First-principles data

When a (100) slab of ZnSO4 (anhydrous zinc sulfate) (I-4) (5.0 Å film) is calculated with PBE, the average nearest-neighbour interatomic distance is 1.557 Å, the separation of the film's two opposite outermost atomic planes is 4.311 Å and the closest atom–atom distance is 1.438 Å.
We ran PBE+D3(BJ) on a sheet of WMoS4 (Pmmn) (3 layers) and found that its average nearest-neighbour interatomic distance is 2.403 Å, its geometric thickness (center to center of the outermost atoms) is 15.29 Å and its average spacing between neighboring layers is 6.070 Å.
We ran LDA on a (010) slab of PtPdSi2 (P2_1/m) (7.1 Å film) and found that its average nearest-neighbour interatomic distance is 2.368 Å, its separation of the film's two opposite outermost atomic planes is 5.286 Å and its closest atom–atom distance is 2.332 Å.
When a (010) slab of MgCdHgTe3 (Imm2) (6.9 Å film) is calculated with r2SCAN, the average nearest-neighbour interatomic distance is 2.779 Å, the separation of the film's two opposite outermost atomic planes is 5.077 Å and the closest atom–atom distance is 2.732 Å.
When the (110) surface of AgInTe2 (I-42d) (4.6 Å film) is calculated with PBE, the average nearest-neighbour interatomic distance is 2.743 Å, the separation of the film's two opposite outermost atomic planes is 3.278 Å and the closest atom–atom distance is 2.721 Å.
We ran PBE+D3(BJ) on a sheet of LiCuBr2 (P-4m2) (2 layers) and found that its average nearest-neighbour interatomic distance is 2.481 Å, its geometric thickness (center to center of the outermost atoms) is 8.183 Å and its average spacing between neighboring layers is 5.320 Å.
When a (010) slab of W2MoGe3Si3 (Cm) (4.6 Å film) is calculated with PBE, the average nearest-neighbour interatomic distance is 2.545 Å, the separation of the film's two opposite outermost atomic planes is 3.880 Å and the closest atom–atom distance is 2.487 Å.
When the (100) surface of HfVO4 (Cmmm) (9.8 Å film) is calculated with PBEsol, the average nearest-neighbour interatomic distance is 1.902 Å, the separation of the film's two opposite outermost atomic planes is 9.157 Å and the closest atom–atom distance is 1.799 Å.
We ran PBE on a (100) slab of HfPtSi2 (Pmn2_1) (4.1 Å film) and found that its average nearest-neighbour interatomic distance is 2.507 Å, its separation of the film's two opposite outermost atomic planes is 2.351 Å and its closest atom–atom distance is 2.429 Å.
We ran PBE on the (11-20) surface of In4As3Sb (P3m1) (11.1 Å film) and found that its average nearest-neighbour interatomic distance is 2.683 Å, its separation of the film's two opposite outermost atomic planes is 9.907 Å and its closest atom–atom distance is 2.621 Å.
When the (110) surface of Co (Fm-3m) (9.8 Å film) is calculated with PBEsol, the average nearest-neighbour interatomic distance is 2.370 Å, the separation of the film's two opposite outermost atomic planes is 8.337 Å and the closest atom–atom distance is 2.332 Å.
We ran PBE on the (100) surface of La2Sb (I4/mmm) (9.3 Å film) and found that its average nearest-neighbour interatomic distance is 3.275 Å, its separation of the film's two opposite outermost atomic planes is 7.557 Å and its closest atom–atom distance is 3.214 Å.
When a sheet of CoIrCl6 (C2) (1 layer) is calculated with rev-vdW-DF2, the average nearest-neighbour interatomic distance is 2.269 Å, the geometric thickness (center to center of the outermost atoms) is 2.571 Å and the a-axis length is 5.882 Å.
When a (001) slab of tetragonal silver monoxide (6.9 Å film) is calculated with PBEsol, the average nearest-neighbour interatomic distance is 2.080 Å, the separation of the film's two opposite outermost atomic planes is 4.528 Å and the closest atom–atom distance is 2.002 Å.
We ran PBE on a (100) slab of Ti4O5 (I4/m) (9.9 Å film) and found that its average nearest-neighbour interatomic distance is 1.999 Å, its separation of the film's two opposite outermost atomic planes is 9.171 Å and its closest atom–atom distance is 1.896 Å.
When the (100) surface of TiPdSi2 (Pmn21) (5.9 Å film) is calculated with PBE, the average nearest-neighbour interatomic distance is 2.509 Å, the separation of the film's two opposite outermost atomic planes is 4.170 Å and the closest atom–atom distance is 2.460 Å.
We ran PBEsol on a (100) slab of WGeSi (I4mm) (6.5 Å film) and found that its average nearest-neighbour interatomic distance is 2.576 Å, its separation of the film's two opposite outermost atomic planes is 5.121 Å and its closest atom–atom distance is 2.525 Å.
When the (110) surface of TiNbSi4 (F222) (6.2 Å film) is calculated with PBEsol, the average nearest-neighbour interatomic distance is 2.444 Å, the separation of the film's two opposite outermost atomic planes is 5.566 Å and the closest atom–atom distance is 2.378 Å.
We ran PBE on a (100) slab of ordered Ta0.5Nb0.5N (Amm2) (13.3 Å film) and found that its average nearest-neighbour interatomic distance is 2.179 Å, its separation of the film's two opposite outermost atomic planes is 11.65 Å and its closest atom–atom distance is 2.035 Å.
When a two-dimensional structure of ordered Zr0.75Hf0.25Se2 (Pmm2) (2 layers) is calculated with PBE+D3(BJ), the average nearest-neighbour interatomic distance is 2.596 Å, the geometric thickness (center to center of the outermost atoms) is 13.80 Å and the average spacing between neighboring layers is 7.797 Å.
When a (110) slab of MoCrAl (I4mm) (11.0 Å film) is calculated with PBE (remark: doubtful), the average nearest-neighbour interatomic distance is 2.492 Å, the separation of the film's two opposite outermost atomic planes is 9.087 Å and the closest atom–atom distance is 2.387 Å.
When a (100) slab of LaPd2As2 (I4/mmm) (6.4 Å film) is calculated with LDA, the average nearest-neighbour interatomic distance is 2.582 Å, the separation of the film's two opposite outermost atomic planes is 4.571 Å and the closest atom–atom distance is 2.422 Å.
We ran PBE on a (110) slab of NaIn (Pm-3m) (8.0 Å film) and found that its average nearest-neighbour interatomic distance is 3.223 Å, its separation of the film's two opposite outermost atomic planes is 5.862 Å and its closest atom–atom distance is 3.142 Å.
When a (0001) slab of ilmenite LN (14.2 Å film) is calculated with PBEsol, the average nearest-neighbour interatomic distance is 1.921 Å, the separation of the film's two opposite outermost atomic planes is 12.42 Å and the closest atom–atom distance is 1.880 Å.